DFT results

Rh6CuAl5 (Cmmm)
functional: r2SCAN
ε<sub>2</sub>^inter(0.5 eV): 39
ε<sub>2</sub>^inter(0.75 eV): 25
ε<sub>2</sub>^inter(1 eV): 22
ε<sub>2</sub>^inter(1.25 eV): 21
ε<sub>2</sub>^inter(1.5 eV): 22
ε<sub>2</sub>^inter(2 eV): 19

MgPdAgAu (F-43m, cubic)
functional: r2SCAN
ε<sub>2</sub>^inter(0.5 eV): 57
ε<sub>2</sub>^inter(0.75 eV): 12
ε<sub>2</sub>^inter(1 eV): 5.0
ε<sub>2</sub>^inter(1.25 eV): 2.8
ε<sub>2</sub>^inter(1.5 eV): 2.0
ε<sub>2</sub>^inter(2 eV): 6.4

Y2Ru2Ge (C2/c)
functional: r2SCAN
ε<sub>2</sub>^inter(3 eV): 18
ε<sub>2</sub>^inter(5 eV): 8.5

AgZnGa<sub>2</sub> (C2/c, monoclinic)
functional: r2SCAN
ε<sub>2</sub>^inter(0.5 eV): 124
ε<sub>2</sub>^inter(0.75 eV): 92
ε<sub>2</sub>^inter(1 eV): 61
ε<sub>2</sub>^inter(1.25 eV): 53
ε<sub>2</sub>^inter(1.5 eV): 47
ε<sub>2</sub>^inter(2 eV): 30

Y<sub>2</sub>PdS (Cmcm, orthorhombic)
functional: r2SCAN
ε<sub>2</sub>^inter(3 eV): 7.7
ε<sub>2</sub>^inter(5 eV): 5.9

Mg3IrIn (P21/m)
functional: r2SCAN
ε<sub>2</sub>^inter(0.5 eV): 55
ε<sub>2</sub>^inter(0.75 eV): 43
ε<sub>2</sub>^inter(1 eV): 29
ε<sub>2</sub>^inter(1.25 eV): 21
ε<sub>2</sub>^inter(1.5 eV): 20
ε<sub>2</sub>^inter(2 eV): 18

Y<sub>3</sub>NiGa<sub>3</sub>Ge<sub>2</sub> (P-62m, hexagonal)
functional: r2SCAN
ε<sub>2</sub>^inter(3 eV): 21
ε<sub>2</sub>^inter(5 eV): 8.2

Mg3Ag2 (I4/mmm)
functional: r2SCAN
ε<sub>2</sub>^inter(0.5 eV): 39
ε<sub>2</sub>^inter(0.75 eV): 11
ε<sub>2</sub>^inter(1 eV): 8.0
ε<sub>2</sub>^inter(1.25 eV): 15
ε<sub>2</sub>^inter(1.5 eV): 26
ε<sub>2</sub>^inter(2 eV): 21